r2SCAN+rVV10 gives GeS (germanium monosulfide) in P2₁/m an average QTAIM atomic volume of Ge of 17.3 Å^3 and an average QTAIM atomic volume of S of 25.8 Å^3. r2SCAN meta-GGA gives CaNiPdP₂ (calcium nickel palladium phosphide) in I4̄m2 an average QTAIM atomic volume of Ca of 12.4 Å^3, an average QTAIM atomic volume of Ni of 12.7 Å^3, an average QTAIM atomic volume of Pd of 17.0 Å^3 and an average QTAIM atomic volume of P of 17.5 Å^3. r2SCAN meta-GGA predicts that FeCo5 in P-62m has an average QTAIM atomic volume of Fe of 10.5 Å^3 and an average QTAIM atomic volume of Co of 10.9 Å^3. r2SCAN meta-GGA gives Mg₂Ni₃Rh intermetallic in R3̄m an average QTAIM atomic volume of Mg of 5.7 Å^3, an average QTAIM atomic volume of Ni of 15.7 Å^3 and an average QTAIM atomic volume of Rh of 22.7 Å^3.